Calculated properties

Rb2PtBr4 (space group I4/mmm) | r2SCAN+rVV10 | principal component of the electric field gradient at the rubidium site: -1.43 ×10²¹ V/m² | η$_Q$(Rb): 0.00 | magnitude of C$_Q$(Rb): 4.61 MHz | max. NQR freq. (Rb): 2.30 MHz | principal component of the electric field gradient at the bromine site: 40.5 ×10²¹ V/m² | η$_Q$(Br): 0.16
Cs$_3$Tl$_3$HgBr$_8$ (space group No. 166) | r2SCAN+rVV10 | principal component of the electric field gradient at the cesium site: 5.96 ×10²¹ V/m² | η$_Q$(Cs): 0.64 | magnitude of C$_Q$(Cs): 0.495 MHz | max. NQR freq. (Cs): 0.101 MHz | principal component of the electric field gradient at the thallium site: -6.34 ×10²¹ V/m² | η$_Q$(Tl): 0.74
BaCeCuTeSe$_2$ (space group No. 63) | r2SCAN+rVV10 | principal component of the electric field gradient at the barium site: -4.55 ×10²¹ V/m² | η$_Q$(Ba): 0.60 | magnitude of C$_Q$(Ba): 25.9 MHz | max. NQR freq. (Ba): 13.7 MHz | principal component of the electric field gradient at the copper site: -1.25 ×10²¹ V/m² | η$_Q$(Cu): 0.78
LaAu$_4$Si$_2$ (space group No. 65) | DFT (r2SCAN) | principal component of the electric field gradient at the lanthanum site: -3.53 ×10²¹ V/m² | η$_Q$(La): 0.54 | magnitude of C$_Q$(La): 17.6 MHz | max. NQR freq. (La): 3.65 MHz | principal component of the electric field gradient at the silicon site: 1.45 ×10²¹ V/m² | η$_Q$(Si): 0.12